Calculated properties

zincblende gallium(III) arsenide, complex of a Te substitutional on As and Ga on the As site, charge 0, spin 1/2, about Cs symmetry, nucleus: As with 4 Ga at 2.43 to 2.49 Å, 3.96 Å from the atom with the most spin, mean of 2 alike | DD-PBE0 on HSE06 geometries | CQ(⁷⁵As) -20.8 MHz | spin density integrated over the atom's Voronoi cell 0.027 electrons
clean Si0.5Ge0.5(100)-p(2×2) with buckled dimers, C atom (bonded to 3 H and N; one of 8 alike) of intact adsorbed Hf(NMe2)4, 0.82 nm⁻² coverage | r2SCAN ΔSCF on r2SCAN+rVV10 geometries (remark: not checked against measurements; one random arrangement of the alloy; a bond of the surface opens) | carbon 1s core-electron binding-energy shift relative to C bonded to 3 H and N in gaseous Hf(NMe2)4, averaged over 8 such atoms -0.02 eV | initial-state part of the C 1s shift relative to C bonded to 3 H and N in gaseous Hf(NMe2)4, a mean over 8 such atoms 1.34 eV | screening contribution to the C 1s CLS relative to gas-phase TDMAHf (C bonded to 3 H and N, averaged over 8 such atoms) -1.36 eV
CO-precovered Ir(211) (7.3 CO per nm²) with adsorbed CH2CHCH2, 1.09 nm² surface supercell | rev-vdW-DF2 (remark: the layer rearranges into a higher form than its reference, and a lower one may exist; the layer has a lower arrangement that the search missed) | nearest surface Ir distance from adsorbate C 2.12 angstrom | d_max(C-H) within the adsorbate 1.10 angstrom | d_max(C-C) within the adsorbate 1.46 angstrom
hexagonal gallium(III) nitride, complex of a Ga vacancy defect and a Sn substitutional on Ga, charge 0, spin 1, about Cs symmetry, nucleus: Ga with 4 N at 1.88 to 1.97 Å, 3.86 Å from the atom with the most spin | DD-PBE0 on HSE06 geometries | ⁶⁹Ga quadrupolar coupling constant CQ -22.0 MHz | spin density integrated over the atom's Voronoi cell -0.002 electrons
aqueous cleavage of the Ge-F bond of Ge(OH)3-F by F⁻, 3 additional explicit H₂O, etchant at 1 mol L⁻¹, associative reaction path | LC-ωPBE-D3(BJ)/SMD//B3LYP-D4 (remark: this method missed its lab check; the change with temperature is unreliable) | log10 of the Eyring rate constant per bond (s⁻¹) at 80 °C and 1 M etchant 6.9
β-ZrF4(100) with one added ZrF4 unit, reaction Zr* + 4 F* + 3 HNMe2(g) → ZrF(NMe2)3(g) + 3 HF(g) at the added Zr atom (originally bonded to 6 F), surface unit cell of 1.54 nm² | HSE06-D3(BJ)//r2SCAN+rVV10 (remark: r2SCAN+rVV10 missed its lab check on which materials etch) | overall reaction energy per removed atom 4.99 eV
isolated Pd atom adsorbed on the bare (10-10) facet of wurtzite ZnO | DFT (PBEsol) (remark: the same calculation in r2SCAN+rVV10 missed its lab check on metal adatoms) | energy change on adsorbing an isolated atom on the surface (negative if bound) -2.066 eV
aqueous conversion of [Hf(C6H5O)(OH)(H2O)6]²⁺ (dodecahedral, singlet, ligand bound by 1 phenolic O) to [Hf(C6H5O)(OH)(H2O)4]²⁺ (octahedral, singlet, ligand bound by 1 phenolic O), balanced by liquid water; ligand, in any protonation state: phenolate | ωB97M-V/SMD//B3LYP-D4 with no outer waters (remark: not checked against measurements) | ΔG°(25 °C) 0.7 kJ/mol
N_O near the a-HfO2/a-InGa3Zn2O8 interface, 0.6 Å into the amorphous InGa3Zn2O8 from interface 1, at a site bonded to 1 Ga + 1 Hf + 1 Zn, Fermi level at the VBM of amorphous InGa3Zn2O8, against N2 molecules and O2 molecules | HISS (remark: one site in one model; includes a wider rearrangement of the stack; not converged with the cell's size; an unsure charge correction; not checked against measurements) | formation energy, charge state +5 -10.82 eV
hydroxylated α-Al2O3(0001) surface with 15.3 nm⁻² of bridging OH, reaction O-H* + O-B(OH)2* → (O)2B(OH)* + H2O (condensation; following O-H* + BCl3 → O-BCl2* + HCl and then O-BCl2* + H2O → O-BCl(OH)* + HCl and then O-BCl(OH)* + H2O → O-B(OH)2* + HCl; the grafted B is bonded to one O of the surface), 1.37 nm² surface cell | r2SCAN+rVV10 | highest occupied level of the slab relative to the vacuum level after the reaction and removal of any gaseous product -6.01 eV | slab LUMO energy relative to vacuum after the reaction step (any gaseous product removed) -0.76 eV | net change over the step in the simulation cell's out-of-plane dipole (positive outwards, initial surface to final surface, any gas-phase product removed) -0.17 e Å
RuTi (Pm-3m, no. 221), Y substitutional on Ti, rich limits from the elemental reference phases or the onset of spontaneous vacancy formation, neglecting secondary compound phases | PBEsol on r2SCAN geometries (remark: not checked against measurements) | defect formation energy of dissolved Y, Ru-rich chemical potentials, bulk Y reference 0.33 eV | defect formation energy of dissolved Y, Ti-rich chemical potentials, bulk Y reference 1.84 eV
interstitial C near the interface of amorphous Al2O3 on amorphous InGaZn4O7, 0.1 Å into the amorphous Al2O3 from interface 2, bonded to 2 O + 1 Zn at charge +3, bonded to 1 Ga + 1 O + 1 Zn at charge 0 | hybrid DFT (HSE06) (remark: one site in one model; this method missed its lab check) | Fermi contact term of the C-13 hyperfine interaction on the highest-spin-density atom, charge state +1 -3.6 MHz
H-covered AlN(0001)-2×2 with N adatoms, neutral Sb atom on N's site, 1.00 nm² cell | r2SCAN+rVV10 (remark: charges from the smooth valence density) | Bader charge of the Sb atom (in the sixth atomic layer) -2.10 e
bare Rh(111), band of the C-C stretch of CH bonded to two C and Rh (mixed with the skeletal bend at Rh bonded to two C and 9 Rh; the 2nd highest in wavenumber of 3 such; one mode per cell) at the reacting site after the step RuCp2 → Ru(C5H5)* + C5H5*, 1.0 nm² cell | rev-vdW-DF2 (remark: the product may have lower forms) | average length of the stretching bonds 1.473 angstrom
amorphous SiO2 of low density, reaction Si-O + HCl → Si-Cl + H-O of one molecule with one Si-O bond, at one 1.62 Å bond picked as typical, with the attacked Si bonded to 4 O, and the leaving O to 2 Si at an angle of 129° to the bond | transition-state theory on r2SCAN+rVV10 (remark: not checked against measurements; the glass is a bond-switching model; no tunnelling or back reaction) | log10(A/s⁻¹) at 900 °C (ZPE term included in A) 11.2
DEA of free Mo(CO)(PH3) molecules forming neutral CO plus Mo(PH3)⁻ as a weakly bound cluster of its pieces | r2SCAN-D4//ωB97X-D3(BJ) (remark: not checked against measurements; a ground state's spin is unsure; the neutral has a lower form) | thermochemical reaction threshold ΔE(0 K) 1.32 eV
A-type lanthana, complex of a N substitutional on O and an Al substitutional on La, charge 0, spin 1/2, on the O site with 6 La at a mean 2.73 Å, about Cs symmetry, nucleus: La with 6 O at 2.39 to 2.74 Å and 1 N at 2.43 Å, 2.43 Å from the atom with the most spin | DD-PBE0 on HSE06 geometries (remark: this charge is never the stable one) | spin density integrated over the atom's Voronoi cell 0.057 electrons
monoclinic zirconium dioxide (P2_1/c, no. 14), complex of a Nb substitutional on Zr and a Cl substitutional on O, -2 charge state, on the oxygen site with 3 zirconium neighbors between 2.05 and 2.16 Å | DFT (r2SCAN) | Bader charge on a single O atom at 3.4 Å from the defect centre -1.33 e | Zr QTAIM charge (single atom, 3.6 Å from the defect centre, lower-valued of 2 site types there) 2.27 e | net Bader charge of one zirconium atom located 3.6 Å from the center of the defect, for the higher-valued of 2 kinds of site there 2.59 e | Bader charge on a single O atom at 3.6 Å from the defect centre -1.31 e | Bader charge on a single O atom at 3.7 Å from the defect centre -1.31 e | Bader charge on a single O atom at 3.8 Å from the defect centre -1.37 e
P atom occupying an Zr site in amorphous Ni50Zr50, arithmetic mean over sites | RPBE on r2SCAN geometries (remark: not checked against measurements; a learned potential made the glass; only 2 sites gave a value) | energy of substitution with P and Zr chemical potentials taken from the bulk elements -0.97 eV
wurtzite aluminum nitride, complex of a Si substitutional on Al and a Mg substitutional on Al, charge 0, atom: Si with 4 N at 1.73 to 1.79 Å, part of the defect | DFT (r2SCAN) | net Bader charge on Si in the ground state 3.02 e
a-Ga-Zn-O (cation ratio Ga:Zn = 5:1), O atom (bonded to 2 Ga and 1 Zn; to 3 Ga and 1 Zn without the defect; 2.73 Å from the defect) at interstitial H (charge -1; as H on metal; nearest metals Ga at 1.6 Å, Ga at 1.6 Å, Ga at 2.9 Å, Ga at 3.0 Å and Ga at 3.3 Å) | HSE06 on r2SCAN geometries (remark: such values missed their lab check; a learned potential made the glass; usually not the lowest form at this charge) | ¹⁷O quadrupolar coupling constant C_Q 3.68 MHz
gaseous AlCl3(thf), name: trichloro(tetrahydrofuran)aluminium | binary-encounter-Bethe (BEB) theory on G0W0 levels//ωB97X-D3(BJ) (remark: not checked against measurements) | electron energy E_max at peak ionization cross section 72 eV
aqueous cleavage of the Ga-O bond of Ga(OH)2(H2O)-OIn(OH)2(H2O) (a cluster model of an oxide of In, Ga, Zn or Sn, such as IGZO or ITO) by HF with H3O⁺, route starting with metal binding of the new group, in 1 M pre-associated etchant with 3 extra explicit solvent waters | ωB97M-V/SMD//B3LYP-D4 (remark: this method missed its lab check; the metal has fewer neighbors than in many solids, so may react far more easily than its film; the metal may hold too few waters; ωB97M-V's barriers on metals are below measured ones; forms with a further bridge, which can be much lower, were left out) | gas-phase ΔEel part of the activation Gibbs energy at 25 °C 184.2 kJ/mol | solvation contribution to the Gibbs free energy of activation (implicit solvent, 25 °C) -150.2 kJ/mol | ΔZPE term of the free-energy barrier ΔG‡ at 25 °C -4.3 kJ/mol | thermal enthalpy contribution to the Gibbs free energy of activation at 25 °C 0.2 kJ/mol | activation entropy term −TΔS‡ at 25 °C -0.9 kJ/mol
cubic Y2O3 (Ia-3), Ni on Y's site, on the Y site with 6 O neighbours at a mean 2.28 Å, net spin 1 μB at charge +2 and 0 μB at charge +1, in a metastable form at charge +2 | HISS (remark: the same atoms are lower as another defect; such values missed their lab check) | relaxation energy in charge state +2, from the equilibrium geometry of charge state +1 0.94 eV | Huang–Rhys factor on the q = +2 potential energy surface, starting from the q = +1 structure 26 | effective vibrational quantum ħΩ at charge +2 along the generalized coordinate Q between charge states +2 and +1 30 meV | relaxation energy in charge state +1, from the equilibrium geometry of charge state +2 1.26 eV | Huang–Rhys factor on the q = +1 potential energy surface, starting from the q = +2 structure 33 | effective vibrational quantum ħΩ at charge +1 along the generalized coordinate Q between charge states +2 and +1 33 meV